First-principles data

Crystal	Symmetry	System	Functional	Remark	Result
SiH2I_ads → SiHI_ads + H_ads step on the Ru/Si-terminated surface of CsCl-type RuSi(110)	-	-	optB88-vdW//rev-vdW-DF2	not checked against measurements	surface reaction energy ΔE, each adsorbate in its own cell 0.31 eV
CoBr + O channel of gas-phase CoOBr dissociation	-	-	PBE0-D3(BJ)//ωB97X-D3(BJ)	not checked against measurements	bond dissociation energy (BDE) at 0 K 4.08 eV
OH-terminated amorphous HfO2 (6.7 OH nm⁻²)	-	N atom (bonded to 2 C and Zr, and to Hf of the surface) of intact adsorbed Zr(NMe2)4, areal coverage of 0.84 per square nanometer	r²SCAN ΔSCF on r²SCAN+rVV10 geometries	not checked against measurements; one small patch, and a learned potential made the glass; at best metastable, as a reacted form is lower; a bond of the surface opens	ΔEb(N 1s) vs. gas-phase Zr[N(CH3)2]4 (N bonded to 2 C and Zr) -0.03 eV; ΔEB(N 1s), initial-state part (vs. N bound to 2 C and Zr in gas-phase Zr(NMe2)4) 0.80 eV; final-state (screening) part of the N 1s shift (relative to N bonded to 2 C and Zr in gaseous Zr(NMe2)4) -0.83 eV
aqueous Si-N bond-breaking etch reaction between two HF molecules and the Si(NHSiH3)2F-NHSiH3 cluster model of SiN_x	-	3 more waters included explicitly, 1 mol dm⁻³ etchant with its components already associated, proceeds associatively	LC-ωPBE-D3(BJ)/SMD//B3LYP-D4	this method missed its lab check; the change with temperature is unreliable; ωB97M-V's Si-N barriers are far below those from measured etch rates	log10 of the pseudo-first-order Eyring rate constant per bond in s⁻¹ at 80 °C and 1 mol/L preassociated etchant 3.9
germanium (Ge)	Fd-3m, #227	In substituting for Ge at an intrinsic stacking fault (ISF) on (111), 0 charge state, dopant plus its carrier as at high doping levels, with respect to its bulk site	HSE06 on r²SCAN geometries (VASP)	not checked against measurements; the cell has little or no gap	site energy ΔE in a hexagonal (ABA) stacking environment, 0.4 Å from the central plane of the planar defect -0.106 eV; site energy ΔE in a hexagonal (ABA) stacking environment, 2.9 Å from the central plane of the planar defect -0.076 eV
3C-silicon carbide	-	Mg at the Si position, Δμi = 0 for all elements, relative to the elemental phases	r²SCAN with HSE06 band edges + a polaron self-interaction correction	not checked against measurements	E_form (EF at midgap) 4.61 eV; stable charge state q at midgap EF -1 e
Al-terminated γ-TiAl(110) surface reaction TiCl4* + Al(N(CH3)2)3* → TiCl3* + Al(N(CH3)2)3Cl*	-	-	rev-vdW-DF2	-	breaking Ti-Cl bond distance at the TS 2.90 Å; length of the forming Al-Cl bond in the transition state 2.78 Å; magnitude of the TS imaginary frequency with the slab atoms held fixed 125 1/cm; net QTAIM charge on the adsorbate in the transition state -2.23 e; zero-point energy correction to the forward activation energy 0.01 eV
Sn_S in free-standing monolayer 1T-HfS2	-	-	r²SCAN+rVV10	a shallow level, mostly set by the cell's size; depends on the cell's size; such values missed their lab check	(+/2+) defect level above the top of the valence band 1.04 eV; (+/2+) defect level below the bottom of the conduction band 0.58 eV; position of the +2/+1 defect transition level relative to E_vac -5.67 eV
hydroxyl-terminated anatase-phase TiO2(001) carrying 4.7 singly coordinated OH groups per nm², after 1.6 OH groups per nm² were each replaced by one Cl	-	reaction OH(surface) + 1/2 Cl2(g) → Cl(surface) + 1/2 O2(g) + 1/2 H2(g), 1.28 nm² surface cell	r²SCAN+rVV10	not checked against measurements	avg. reaction energy, zero to current coverage 1.48 eV
CuAl2	I4/mcm	0.2 at.% excess Al	r²SCAN + dilute-defect thermodynamics	this method missed its lab check on diffusion in compounds; a lower path may exist	total effective activation energy Q for diffusion perpendicular to the c axis by the Cu antisite/vacancy defect pair at 300 °C, sum of formation and migration terms 3.41 eV; effective activation energy for divacancy-mediated diffusion in the basal plane at 300 °C (formation + migration) 2.55 eV
CH3CH2CH(ads) on Ir(111)	-	-	rev-vdW-DF2	-	adsorbate net charge from Bader charge analysis -0.12 e; Δφ on adsorption at 1.03 nm² per adsorbate -0.66 eV; highest unscaled harmonic adsorbate frequency ω_max 3019 1/cm
lone zinc atom on a free-standing one-layer 1T-PtSe2 membrane with two Se vacancies, one in each face and as near each other as possible	-	-	r²SCAN+rVV10	this method missed its lab check	binding strength at the deepest site, measured from the isolated atom (positive if bound) 2.27 eV; energy at the penetration transition state, referenced to the free atom -1.59 eV; energy at the most stable site relative to bulk Zn -0.58 eV; ΔETS for passing through the sheet (ref. bulk Zn) 0.10 eV; energy at the most stable site relative to an adatom on the pristine sheet -1.98 eV; energy at the top of the pass-through path measured from the adatom state on the pristine monolayer -1.30 eV
CH2CCHCCH2 adsorbed on Si-terminated PtSi(011) (axes b < a < c)	-	-	rev-vdW-DF2	this method missed its lab check	energy of formation from CH4(g) and H2(g) 5.46 eV
W occupying Ru sites at a symmetric tilt boundary in CsCl-type RuAl (Σ = 5, boundary plane (310), tilt axis [001])	-	1.18 at/nm² of solute	r²SCAN + Landauer transport	this method missed its lab check on pure metals' clean boundaries; may not be converged	added area-specific resistance vs. the undoped boundary 0.040 fΩ m²; ASR (area-specific resistance) 2.43 fΩ m²; mean probability of electron backscattering at the interface 76.1 %; conductance per area from the Landauer formula 0.3129 ×10¹⁵ S/m²
CCC* → C2* + C* on Si-terminated NbSi2(10-12)	-	-	harmonic transition-state theory on optB88-vdW//rev-vdW-DF2	the same calculation in rev-vdW-DF2 missed its lab check on barriers; the saddle has no imaginary mode on a rigid slab; the barrier may be too low, as DFT didn't follow the whole path	log10 of the reverse rate constant in s⁻¹ at 300 °C, per site at unit coverages 2.0
gaseous TiI4	-	name: titanium tetraiodide	binary-encounter-Bethe (BEB) theory on Hartree-Fock orbitals with an ωB97M-V threshold	not checked against measurements; Hartree-Fock's electronic state may differ from DFT's	Maxwellian-averaged ionization rate coefficient at an electron temperature of 2 eV 1.2e-15 m³/s; Maxwellian-averaged ionization rate coefficient at an electron temperature of 3 eV 8.7e-15 m³/s; Maxwellian-averaged ionization rate coefficient at an electron temperature of 5 eV 4.8e-14 m³/s; Maxwellian-averaged ionization rate coefficient at an electron temperature of 10 eV 2.1e-13 m³/s
gas-phase reaction BMe(NMe2)2 → BMe(NMe2) + NMe2	-	-	a collision-limit estimate on r²SCAN-D4//PBE0-D3(BJ)	not checked against measurements	log10 of the upper-bound first-order rate constant (s⁻¹) in the high-pressure limit at 200 °C -25.5; log10 of the upper-bound first-order rate constant (s⁻¹) in the high-pressure limit at 300 °C -17.6; log10 of the upper-bound first-order rate constant (s⁻¹) in the high-pressure limit at 400 °C -12.0
a-InGaZnO4 cooled at a rate of 270 × 10¹² K/s	-	Zn atom (bonded to 4 O; 3.31 Å from the defect) at an O vacancy (charge +2; the missing O was bonded to 1 In and 2 Zn; nearest metals Zn at 1.9 Å, Zn at 2.3 Å, In at 2.4 Å, Zn at 3.3 Å and In at 3.3 Å)	r²SCAN	not checked against measurements; a learned potential made the glass; without the cell's charged background, about 0.2 eV higher per unit of positive charge; with the core hole its sign may differ	initial-state Zn 1s binding energy relative to the average for zinc in the defect-free film -0.21 eV; ΔEB(Zn 1s, initial state) with respect to the same site in the defect-free cell -0.12 eV
Ti(CH2)(CH3)Cp2 adsorbed on N/Ti-terminated TiN(100)	-	-	rev-vdW-DF2	-	shortest C-Ti distance (adsorbate C, surface Ti) 2.28 Å; largest Ti-C bond length inside the adsorbate 2.43 Å; longest carbon-carbon bond length in the adsorbate 1.42 Å
Ga vacancy near the interface of Al2O3 on GaN(0001)	-	d = 3.4 Å from interface 1 into GaN, (0001) Ga-face of GaN abutting Al2O3, NN: 4 N	HISS	one site in one model; a metastable level in HSE06; the defect moves or rebonds away from this site; includes a wider rearrangement of the stack; the same calculation in HSE06 missed its lab check	thermodynamic charge transition level ε(+1/0) referenced to the GaN valence band maximum 1.30 eV
Si(001)-(2×1):H surface, apart from the reacting sites	-	reaction B2H6(g) → BH3* + BH3(g) (dissociative adsorption; one BH3 stays on the Si atom) at the two atoms of one dimer (bare Si and bare P), 2.36 nm² surface cell	r²SCAN+rVV10	-	ΔZPE_ads before reaction 0.03 eV; difference in zero-point energy between the separated products and the separated reactants (products minus reactants) -0.24 eV
IrCp(CO)2 adsorbed on Si-terminated IrSi(011) (axes b < a < c)	-	-	rev-vdW-DF2	-	largest C-O bond length inside the adsorbate 1.19 Å
amorphous In-Ga-Zn oxide (In:Ga:Zn = 1:1:2)	-	O atom (bonded to 1 Ga and 3 Zn at 1.86 to 2.02 Å), defect-free, quenched sample 5	r²SCAN	such values missed their lab check; a learned potential made the glass	¹⁷O NMR quadrupolar coupling parameter C_Q 2.97 MHz; EFG tensor asymmetry 0.86
a parallel bilayer of MoSe2 sliding from AbA BcB to AbA CaC stacking	-	at +2% biaxial strain, sites lettered from the bottom, anions in capitals	optB86b-vdW	not checked against measurements; sensitive to the choice of valence shells	binding energy between the layers 24.70 meV/Å^2; barrier height along the sliding path 18.47 meV per unit cell; area-normalised energy barrier to interlayer sliding 1.893 meV/Å^2; maximum interlayer shear stress 495 MPa